Computed values

Q: What does r²SCAN give for substitutional Al on the Si site ($\mathrm{Al_{Si}}$) (next to 4 Si) in Si$_3$C (P-4m2) (doped with 4.17% aluminum)?
A: The density of states within about 0.4 eV of the Fermi energy is 0.163 states/eV per atom.

Task: estimate the r²SCAN result for InAlPSb (R3m).
Answer: a-axis length 4.277 Å, cell length c 20.82 Å, D$_{calc}$ 4.449 g/cm^3, avg. NN distance r$_{NN}$ 2.490 Å and closest atom–atom distance 2.359 Å